HfTa2C3 in P-3m1 by rev-vdW-DF2 => density of states within about 0.2 eV of the Fermi level 0.263 states/eV per atom